Simulation summary

An O atom (bonded to 1 In, 1 Ga and 1 Zn; 3.16 Å from the defect) at interstitial H (charge -1; as H on metal; nearest metals Zn at 1.6 Å, Zn at 1.7 Å, Ga at 2.5 Å, Ga at 2.8 Å and In at 3.5 Å) in InGaZnO4 in the amorphous state was studied in LAK on r2SCAN geometries (remark: such values missed their lab check; a learned potential made the glass; usually not the lowest form at this charge; includes a lasting rearrangement of the glass), where its C_Q (e²qQ/h) of ¹⁷O equals 5.01 MHz.